First-principles data

When a C atom (bonded to O and 2 C) of intact adsorbed acetone on fluorinated monoclinic HfO2(-111), with 18.3 F per nm² (coverage 0.76 per nm²) is calculated with r2SCAN ΔSCF on r2SCAN+rVV10 geometries (remark: not checked against measurements; the surface is metastable, as it has a lower form; a bond of the surface opens; less sure, as electrons probably drifted into a level that the hole pulls down), the core-level C 1s binding-energy shift (relative to C bonded to O and 2 C in gaseous acetone) is 1.38 eV and the final-state (screening) part of the C 1s shift (relative to C bonded to O and 2 C in gaseous acetone) is -1.53 eV.
We ran HSE06 ΔSCF on r2SCAN+rVV10 geometries on a C atom (in a molecule with no bond to the surface; bonded to 3 H and C) of intact adsorbed BuOH on α-cristobalite SiO2(101) with 2.4 OSiMe3 and 2.4 OH per nm² (coverage 0.61 per nm²) (remark: not checked against measurements; one of several forms of this termination) and found that its core-level C 1s binding-energy shift (relative to C bonded to 3 H and C in gaseous BuOH) is -0.76 eV.